Calculated properties

* silicon (Si), complex of carbon on a lattice site and arsenic on a lattice site, ground-state configuration in each charge state: HSE06 (remark: the pair may not be bound) defect relaxation volume for q = 0 -16.2 Å³, rate of change of formation energy with (001) in-plane biaxial tensile strain at charge 0 124 meV/%, minimum ∂E$_{form}$/∂ε over orientations, uniaxial tension along [110] with lateral relaxation, charge state 0 3 meV/%, highest slope of formation energy vs. tensile strain among defect orientations, uniaxial stress along [110], charge 0 114 meV/%
* o-hafnia (Pca2$_{1}$, No. 29), zirconium substituting for hafnium, ground-state configuration in each charge state: r2SCAN (remark: not checked against measurements) defect relaxation volume for q = 0 0.8 Å³, rate of change of formation energy with (001) in-plane biaxial tensile strain at charge 0 -16 meV/%, ∂E$_{form}$/∂ε for [100] uniaxial loading with free lateral relaxation, tensile strain positive, charge 0 -5 meV/%
* 4H-silicon carbide, phosphorus interstitial, most stable configuration on the diffusion path: PBEsol (remark: a rival form or path lies close; not checked against measurements) relaxation volume (charge state -1, electron reservoir at the VBM) 22.3 Å³, relaxation volume in charge state -1 with the Fermi level at the conduction band minimum 22.2 Å³
* α-aluminum oxide (R-3c, No. 167), complex of a hydrogen interstitial and magnesium substituting for aluminum, ground-state configuration in each charge state: r2SCAN (remark: the pair may not be bound; not checked against measurements) relaxation volume (charge state -2, electron reservoir at the VBM) 10.5 Å³, relaxation volume in charge state -2 with the Fermi level at the conduction band minimum -5.4 Å³, ∂E^f/∂ε$_{biax}$, (001) plane, tensile ε > 0, q = -2, E$_{F}$ = VBM -575 meV/%, lowest slope of formation energy vs. tensile strain among defect orientations, uniaxial stress along [100], charge -2, Fermi level at the valence band maximum -227 meV/%, maximum strain derivative of the defect formation energy over orientations, uniaxial tension along [100], charge state -2, Fermi level at the VBM -187 meV/%
* monoclinic gallium(III) oxide, complex of an oxygen-site vacancy and germanium substituting for gallium, ground-state configuration in each charge state: DD-r2SCAN (remark: not checked against measurements) relaxation volume (charge state +1, electron reservoir at the VBM) -3.1 Å³, relaxation volume in charge state +1 with the Fermi level at the conduction band minimum 4.1 Å³, ∂E^f/∂ε$_{biax}$, (001) plane, tensile ε > 0, q = +1, E$_{F}$ = VBM 92 meV/%, dE^f/dε under [100] uniaxial tension, charge state +1, E$_{F}$ = E$_{V}$ -57 meV/%
* fluorite-type CoSi2 (Fm-3m), Zn on Co's site next to a vacancy of Co, in the lowest form on its migration path: PBEsol (remark: not checked against measurements) relaxation volume 2.2 Å³
* α-quartz silica, yttrium substituting for silicon, ground-state configuration in each charge state: HSE06 (remark: not checked against measurements) defect relaxation volume for q = 0 21.2 Å³
* diamond (carbon), vanadium interstitial, most stable configuration on the diffusion path: HSE06 (remark: a rival form or path lies close; the same calculation in r2SCAN missed its lab check) defect relaxation volume for q = 0 18.5 Å³
* NiSi (Pnma), Ni on Si's site: r2SCAN point-defect relaxation volume from a 192-site supercell calculation -1.9 Å³, shortest defect–Si distance 2.38 Å, displacement of the Ni defect atom from its site center 0.14 Å, Bader net charge of the nickel atom forming the defect -0.09 e
* dinickel silicide (Ni$_{2}$Si) (Pnma, No. 62), platinum substituting for silicon: r2SCAN point-defect relaxation volume from a 192-site supercell calculation 6.8 Å³, shortest defect–Ni distance 2.44 Å, displacement of the Pt defect atom from its site center 0.13 Å, Bader net charge of the platinum atom forming the defect -0.69 e
* beta-silicon nitride, hafnium substituting for silicon, ground-state configuration in each charge state: HSE06 (remark: not checked against measurements) defect relaxation volume for q = 0 12.2 Å³, rate of change of formation energy with (001) in-plane biaxial tensile strain at charge 0 -251 meV/%, minimum ∂E$_{form}$/∂ε over orientations, uniaxial tension along [100] with lateral relaxation, charge state 0 -124 meV/%, highest slope of formation energy vs. tensile strain among defect orientations, uniaxial stress along [100], charge 0 -47 meV/%
* IGZO (InGaZnO$_{4}$) (P2/m, No. 10), complex of an indium-site vacancy and silicon substituting for gallium, cation-ordered structure, lowest-energy configuration for each charge state: HSE06 (remark: not checked against measurements) relaxation volume (charge state -1, electron reservoir at the VBM) -1.7 Å³, relaxation volume in charge state -1 with the Fermi level at the conduction band minimum -5.4 Å³